compound  symmetry  functional  remark  ΔH_mix relative to Na2SrV4O12 (P4/nbm) and Na2CaV4O12 (P4/nbm) [meV atom⁻¹]
Na4SrCaV8O24  P422  r2SCAN+rVV10  doubtful: it includes the strain energy of another functional's geometry  0.873